Simulation summary

With r2SCAN+rVV10, we obtain for a shorted MIM capacitor with a wurtzite AlN(0001) layer and SrVO3(001) electrodes (SrO termination) (8 cation planes thick, cubic perovskite SrVO3 strained to fit the film, single domain) (remark: not checked against measurements; an electrode reconstructed; an interface reacted; sensitive to spin; a band edge is near the Fermi level in r2SCAN+rVV10, so carriers may spill into the film) an internal electric field along the film normal (positive along the polarization) of -25.9 MV/cm. Calculations on an adsorbed layer of NH on Si-terminated NiSi2(111) (1.15 nm² of surface per periodic cell) with rev-vdW-DF2 (remark: not checked against measurements) yield an E_f per adsorbate at 0.9 nm⁻² (average, referenced to NH3(g) and H2(g)) of 0.39 eV.